First-principles data

- trigonal Zr3Pt2PdZn3 (P31m), Al_{Zn}, 1 in every 9 substituted: rev-vdW-DF2 density of states within about 0.4 eV of the Fermi level 0.626 states/eV per atom
- PdTe2 (Pnma): optB86b-vdW density of states within about 0.4 eV of the Fermi level 0.459 states/eV per atom
- tetragonal AgCu3 (P4/mmm): rev-vdW-DF2 density of states within about 0.4 eV of the Fermi level 0.291 states/eV per atom
- hexagonal Ba5Ga5Sn (P-6m2), Hg_{Ga} (3-fold site), 1 in every 20 substituted: rev-vdW-DF2 density of states within about 0.4 eV of the Fermi level 0.418 states/eV per atom
- Pd2NiSn4 (R-3m), Sb substituting for Sn (7-fold site), 1 in 16: r2SCAN meta-GGA density of states within about 0.4 eV of the Fermi level 0.372 states/eV per atom
- orthorhombic CaPd2Sb (Pnma), Zr_{Ca}, 1 in every 8 substituted: r²SCAN+SOC density of states within about 0.4 eV of the Fermi level 0.322 states/eV per atom
- orthorhombic PdSi: HSE06 hybrid DFT density of states within about 0.4 eV of the Fermi level 0.223 states/eV per atom
- tetragonal CoTe (P4/nmm), Br_{Te}, 1 in every 16 substituted: r²SCAN+rVV10 density of states within about 0.4 eV of the Fermi level 0.849 states/eV per atom
- monoclinic Au4In5Sn3 (Cm), Cd_{In} (site 3 of 5), 1 in every 15 substituted: EV93 density of states within about 0.4 eV of the Fermi level 0.333 states/eV per atom
- rhombohedral Ti2CSb (R-3m), N_{C}, 1 in every 7 substituted: vdW-DF2 density of states within about 0.4 eV of the Fermi level 0.839 states/eV per atom
- tetragonal ScHfSb (P4/nmm), In_{Sb}, 1 in every 8 substituted: HSE06 hybrid DFT density of states within about 0.4 eV of the Fermi level 0.551 states/eV per atom
- rhombohedral VTa3NbC5 (R3m), Vac_{Ta}^{0} (site 2 of 3), 40-atom simulation cell: N12 density of states within about 0.4 eV of the Fermi level 0.344 states/eV per atom
- triclinic In4Ga2P3Sb3 (P1), V_{Ga}^{0} (next to 3 P and 1 Sb), 36-atom simulation cell: r2SCAN meta-GGA density of states within about 0.4 eV of the Fermi level 0.123 states/eV per atom
- Pt2Al3 (P-3m1), Ga substituting for Pt, 1 in 18: r²SCAN+SOC density of states within about 0.4 eV of the Fermi level 0.149 states/eV per atom
- trigonal TaB2 (P-3m1): DFT-LDA density of states within about 0.4 eV of the Fermi level 0.336 states/eV per atom
- Pd (Fm-3m), Nb substituting for Pd, 1 in 27: DFT (PBEsol) density of states within about 0.4 eV of the Fermi level 1.391 states/eV per atom